the reaction HCOOH* → COOH* + H* on Mo(321) precovered with 1.2 PhEt per nm² (1.67 nm² cell, PhEt: ethylbenzene) was studied in RPBE//rev-vdW-DF2, where its activation barrier from the adsorbed reactant equals 0.47 eV and its reverse activation barrier from the separately adsorbed products equals 1.09 eV.

Within rev-vdW-DF2, the reaction N2O* → NO* + N* on Ru(0001) precovered with 2.9 tmm per nm² (1.02 nm² cell, tmm: trimethylenemethane) (remark: this method missed its lab check on clean surfaces' barriers) is found to have an activation barrier from the adsorbed reactant of 0.19 eV, a reverse activation barrier from the separately adsorbed products of 2.24 eV, an energy of the transition state relative to the gas-phase reactant of -0.89 eV and an energy of the transition state less that on the clean surface, both relative to the gas of 0.29 eV.

the reaction Ir(cod)(Cp)* → Ir(Cp)* + cod* on Ir(111) precovered with 5.6 CO per nm² (1.61 nm² cell, cod: 1,5-cyclooctadiene) was studied in RPBE//rev-vdW-DF2 (remark: the barrier may be too high, as the path starts above the reactants' lowest state; DFT didn't follow the whole path; the reactant is unbound in this method, so this means little), where its activation barrier from the adsorbed reactant equals 3.02 eV.